First-principles data

Q: What does HISS give for MnPd2Al4 in R-3m, rhombohedral (spins ferromagnetic)?
A: The net magnetic moment μ is 0.55 μB/atom.

Q: What does PBEsol give for ordered InP0.5As0.25Sb0.25 in P3m1, trigonal?
A: The formation energy per atom is -0.12 eV atom⁻¹.

Q: What does TASK give for Ca3ScNP2 in Immm, orthorhombic?
A: The me* is 0.36 mₑ.

Q: What does SevenNet-l3i5 (machine-learned potential) give for ordered Ba1.5Ca0.5HfO4 in P-3m1, trigonal?
A: The cell volume per atom is 18.5 Å3/atom.

Task: estimate the PBEsol+D3 result for ordered RbMg0.5Cd0.5F3 in Fm-3m, cubic (-1% biaxial strain in the (001) plane).
Answer: calculated minimum direct band gap 5.044 eV

Task: estimate the SOGGA result for W2MnPtNi2 in P4mm (+0.8% biaxial strain in the (100) plane).
Answer: net magnetic moment μ 0.00 μB/atom

Task: estimate the HSE06 result for Co2MnNi6 in C2/m, monoclinic.
Answer: formation energy per atom -0.15 eV atom⁻¹

Task: estimate the r2SCAN result for ordered SrNiSn0.5Si1.5 in Cm, monoclinic (+1.5% uniaxial strain along [100], other dimensions held).
Answer: calculated energy gap 0.00 eV

Q: What does MACE-MPA-0 (machine-learned potential) give for SrLa4Mg in P4/mmm?
A: The single-crystal elastic constant C44 is 22.11 GPa, the isotropic Poisson ratio (VRH) is 0.226, the polycrystalline P-wave velocity is 3.224 km s⁻¹, the transverse sound velocity vt of the polycrystalline aggregate is 1.919 km s⁻¹ and the Debye temperature from elastic constants is 189.1 K.

Q: What does RPA@PBEsol give for NbMo2S4 in C2/m (remark: doubtful: it includes the strain energy of another functional's geometry)?
A: The formation energy per atom is -0.94 eV atom⁻¹.

Task: estimate the PET-OMat-S+D3(BJ) (machine-learned potential) result for Ga2InB3N6 in P-62m, hexagonal.
Answer: minimum optical phonon frequency ω_min at the Γ point (imaginary modes negative) -416.7 cm⁻¹

Task: estimate the r2SCAN result for CdGa2O4 in P-42m, tetragonal.
Answer: cell volume per atom 14.2 Å3/atom

Task: estimate the MACE-MPA-0 (machine-learned potential) result for Y3Co3In in Cmcm, orthorhombic.
Answer: Hill shear modulus 33.46 GPa, VRH Young's modulus 87.91 GPa, isotropic Poisson ratio (VRH) 0.314, polycrystalline P-wave velocity 4.335 km s⁻¹, transverse sound velocity vt of the polycrystalline aggregate 2.259 km s⁻¹ and Debye temperature from elastic constants 276.3 K

Q: What does LDA give for C6H6B2F2O4 in P-1, triclinic?
A: The me* is 1.46 mₑ.

Q: What does r2SCAN+rVV10 give for Pt4Cu3Sn in I4/mmm, tetragonal?
A: The average DOS within approximately ±0.2 eV of the Fermi level is 0.319 states/eV per atom.

Task: estimate the SevenNet-l3i5 (machine-learned potential) result for Fe7Cu in Fm-3m.
Answer: B0 105 GPa

Q: What does GFN1-xTB (tight binding) give for ordered Pb2Bi2Se2.5Te2.5 in Pm, monoclinic (+2.4% biaxial strain in the (001) plane, other dimensions held)?
A: The energy difference ΔE with respect to the unstrained lattice is 11.59 meV/atom and the ⟨σ∥⟩ (tension positive) is 2.481 GPa.

Task: estimate the PBEsol result for Ba2SrS3 in P-3m1, trigonal.
Answer: static dielectric constant ε0 13.6

Task: estimate the vdW-DF2 result for YPd5Al4 in P4/mmm, tetragonal (remark: doubtful).
Answer: average DOS within approximately ±0.2 eV of the Fermi level 0.393 states/eV per atom

Task: estimate the LDA+U result for C18H19Cl2FeN6O3S2 in Cc, monoclinic.
Answer: net magnetic moment μ 0.10 μB/atom

Q: What does r2SCAN give for Ta2WSiC4 in P3m1, trigonal (+1.5% biaxial strain in the (0001) plane)?
A: The length of lattice vector a is 3.303 Å, the c lattice constant is 11.09 Å, the mass per unit volume is 9.856 g/cm³, the mean distance to the closest neighbouring atom is 1.987 Å, the d_min(Si–first shell) is 1.910 Å and the longest center-to-vertex distance in the Si coordination polyhedron is 1.987 Å.

Task: estimate the HSE06 result for Y4Au4SiGe3 in Cm (-1.2% biaxial strain in the (010) plane).
Answer: average DOS within approximately ±0.4 eV of the Fermi level 0.262 states/eV per atom, energy difference ΔE with respect to the unstrained lattice 3.119 meV/atom and ⟨σ∥⟩ (tension positive) -2.086 GPa

Task: estimate the MACE-MPA-0 (machine-learned potential) result for In4GeO3 in I4/mmm.
Answer: cell volume per atom 17.2 Å3/atom

Task: estimate the PBEsol result for HgMn6Te7 in I-4m2, tetragonal (on the lattice of HgZn6Te7).
Answer: net magnetic moment μ 2.02 μB/atom

Task: estimate the PBEsol result for La6Zn4CdSi in Cmmm, orthorhombic.
Answer: cell volume per atom 25.6 Å3/atom

Q: What does r2SCAN+D3(BJ) give for TiPt2Se6 in C2/m, monoclinic?
A: The median photon energy of the optical transitions is 2.103 eV.

Task: estimate the vdW-DF2 result for Ba4GeTeIBr in Imma, orthorhombic (Imma order with 100% unlike pairs).
Answer: relative energy vs. P2/m ordering 4.090 meV/atom

Task: estimate the EAM (force field) result for MoPd7 in P-6m2, hexagonal.
Answer: minimum optical phonon frequency ω_min at the Γ point (imaginary modes negative) 70.03 cm⁻¹

Task: estimate the PBEsol result for TaNb2W4Cr in R-3m.
Answer: cell volume per atom 15.8 Å3/atom

Task: estimate the mBEEF result for TiMn2Te6 in P-3m1, trigonal.
Answer: calculated energy gap 0.00 eV

Task: estimate the LDA result for LiLuS2 in R-3m, rhombohedral (-4.5% biaxial strain in the (0001) plane).
Answer: mh* (harmonic average over directions) 0.475 mₑ, energy difference ΔE with respect to the unstrained lattice 40.58 meV/atom and ⟨σ∥⟩ (tension positive) -8.165 GPa

Task: estimate the HSE03 result for HfMoSe3Te in Pm, monoclinic.
Answer: calculated energy gap 0.00 eV